{"formula": "cesium hexafluorostannate(IV)", "sg": "P-3m1", "xc": "r2SCAN", "formation energy per atom [eV atom⁻¹]": -3.02}
{"formula": "Rh6Sn5Bi", "sg": "P21/m", "xc": "r2SCAN", "formation energy per atom [eV atom⁻¹]": -0.44}
{"formula": "K4Ba3Bi7O21", "sg": "R-3m", "xc": "r²SCAN+rVV10", "formation energy per atom [eV atom⁻¹]": -1.68}
{"formula": "Ba3Ag8", "sg": "P-6m2", "xc": "r2SCAN", "formation energy per atom [eV atom⁻¹]": -0.22}